## amorphous InGaZnO4 (cooled at 270 K/ps), O atom (bonded to 3 Ga and 1 Zn at 1.91 to 2.12 Å), defect-free, quenched sample 8
DFT (r2SCAN) results
remark: such values missed their lab check; a learned potential made the glass
C_Q(¹⁷O): -3.24 MHz
asymmetry ηQ of the quadrupole coupling tensor: 0.15

## amorphous mixed oxide of indium, gallium and zinc in the atomic proportions 1:1:4, O atom (bonded to 1 Ga and 2 Zn at 1.82 to 1.98 Å), pristine, quenched model 1
DFT (r2SCAN) results
remark: such values missed their lab check; a learned potential made the glass; the sign means little, as η is near 1
C_Q(¹⁷O): 4.71 MHz
asymmetry ηQ of the quadrupole coupling tensor: 0.92

## a-In-Zn-O (cation ratio In:Zn = 1:5), O atom (bonded to 1 In and 3 Zn; 3.65 Å from the defect) at an O vacancy (charge 0; the missing O was bonded to 4 Zn; nearest metals Zn at 1.7 Å, Zn at 1.9 Å, Zn at 2.1 Å, Zn at 2.8 Å and Zn at 2.9 Å)
HSE06 on r2SCAN geometries results
remark: such values missed their lab check; a learned potential made the glass; it may ionize in a larger cell
C_Q(¹⁷O): 4.29 MHz

## amorphous mixed oxide of indium, gallium and zinc in the atomic proportions 1:1:2, O atom (neighbours Ga at 1.88 Å (which has 4 O), Zn at 1.96 Å (3 O), Zn at 2.06 Å (4 O), Zn at 2.17 Å (4 O); 2.98 Å from the defect) at an O vacancy holding one H (charge -1; as H on metal; the missing O was bonded to 1 In, 1 Ga and 2 Zn; nearest metals Zn at 2.0 Å, Ga at 2.0 Å, In at 2.1 Å, Zn at 2.3 Å and Zn at 3.4 Å)
DFT (r2SCAN) results
remark: such values missed their lab check; a learned potential made the glass; it may ionize in a larger cell; metals trap two of the electrons, and in HSE06 such forms are almost never as stable as charge +1
C_Q(¹⁷O): 2.49 MHz
asymmetry ηQ of the quadrupole coupling tensor: 0.46

## amorphous In-Ga-Zn oxide (In:Ga:Zn = 5:1:3), O atom (bonded to 3 In and 1 Zn; 3.36 Å from the defect) at an O vacancy (charge 0; the missing O was bonded to 2 In, 1 Ga and 1 Zn; nearest metals In at 1.6 Å, In at 2.0 Å, Zn at 2.5 Å, Ga at 2.8 Å and Zn at 3.6 Å)
DFT (r2SCAN) results
remark: such values missed their lab check; a learned potential made the glass
C_Q(¹⁷O): 1.35 MHz
asymmetry ηQ of the quadrupole coupling tensor: 0.77

## a-In-Ga-O (cation ratio In:Ga = 1:5), O atom (bonded to 3 Ga; 3.35 Å from the defect) at interstitial H (charge +1; as a hydroxyl; nearest metals Ga at 2.5 Å, Ga at 2.5 Å, Ga at 2.7 Å, Ga at 2.8 Å and Ga at 3.1 Å)
HSE06 on r2SCAN geometries results
remark: such values missed their lab check; a learned potential made the glass
C_Q(¹⁷O): 4.70 MHz

## amorphous In-Ga-Zn oxide (In:Ga:Zn = 3:1:1), O atom (bonded to 1 In and 3 Zn; 2.74 Å from the defect) at an O vacancy (charge 0; the missing O was bonded to 1 In and 3 Zn; nearest metals In at 1.2 Å, Zn at 2.0 Å, Zn at 2.4 Å, Zn at 2.8 Å and Zn at 3.3 Å)
LAK on r2SCAN geometries results
remark: such values missed their lab check; a learned potential made the glass
C_Q(¹⁷O): 1.60 MHz

## amorphous In-Ga-Zn oxide (In:Ga:Zn = 5:1:6), O atom (bonded to 2 In and 1 Ga; 3.87 Å from the defect) at interstitial H (charge +1; as a hydroxyl; nearest metals Zn at 2.4 Å, Zn at 2.5 Å, In at 2.5 Å, Zn at 2.5 Å and Ga at 2.6 Å)
DFT (r2SCAN) results
remark: such values missed their lab check; a learned potential made the glass
C_Q(¹⁷O): 4.61 MHz
asymmetry ηQ of the quadrupole coupling tensor: 0.17

## amorphous mixed oxide of indium, gallium and zinc in the atomic proportions 2:3:1, O atom (bonded to 2 In and 1 Ga; 2.00 Å from the defect) at an O vacancy holding two H (charge +2; as one H on metal and a hydroxyl; the missing O was bonded to 2 In, 1 Ga and 1 Zn; nearest metals Ga at 1.8 Å, In at 2.2 Å, Zn at 2.5 Å, In at 2.5 Å and In at 3.6 Å)
HSE06 on r2SCAN geometries results
remark: such values missed their lab check; a learned potential made the glass
C_Q(¹⁷O): 5.34 MHz

## amorphous In-Ga oxide (In:Ga = 1:2), O atom (bonded to 2 In and 1 Ga; 2.98 Å from the defect) at interstitial H (charge -1; as a hydroxyl; nearest metals Ga at 2.5 Å, In at 2.6 Å, Ga at 2.6 Å, In at 2.8 Å and Ga at 2.9 Å)
DFT (r2SCAN) results
remark: such values missed their lab check; a learned potential made the glass; metals trap two of the electrons, and in HSE06 such forms are almost never as stable as charge +1; includes a lasting rearrangement of the glass
C_Q(¹⁷O): 4.88 MHz
asymmetry ηQ of the quadrupole coupling tensor: 0.45

## a-In-Zn-O (cation ratio In:Zn = 1:3), O atom (neighbours Zn at 1.90 Å (which has 4 O), Zn at 1.92 Å (4 O), Zn at 2.01 Å (4 O), In at 2.36 Å (6 O); H at 2.27 Å; 2.27 Å from the defect) at interstitial H (charge -1; as H on metal; nearest metals Zn at 1.6 Å, Zn at 1.7 Å, In at 2.7 Å, Zn at 2.7 Å and In at 2.8 Å)
DFT (r2SCAN) results
remark: such values missed their lab check; a learned potential made the glass; usually not the lowest form at this charge
C_Q(¹⁷O): 3.12 MHz
asymmetry ηQ of the quadrupole coupling tensor: 0.38

## amorphous mixed oxide of indium, gallium and zinc in the atomic proportions 2:1:1, O atom (bonded to 1 In, 1 Ga and 1 Zn; 3.40 Å from the defect) at an O vacancy holding one H (charge -1; as H on metal; the missing O was bonded to 1 In, 1 Ga and 1 Zn; nearest metals In at 2.2 Å, In at 2.6 Å, Ga at 3.3 Å, Zn at 3.6 Å and Ga at 3.8 Å)
HSE06 on r2SCAN geometries results
remark: such values missed their lab check; a learned potential made the glass; it may ionize in a larger cell; metals trap two of the electrons, and in HSE06 such forms are almost never as stable as charge +1; includes a lasting rearrangement of the glass
C_Q(¹⁷O): 4.08 MHz

## amorphous mixed oxide of indium, gallium and zinc in the atomic proportions 1:2:1, O atom (bonded to 3 Ga at 1.83 to 1.88 Å), pristine, quenched model 1
HSE06 on r2SCAN geometries results
remark: such values missed their lab check; a learned potential made the glass
C_Q(¹⁷O): 5.51 MHz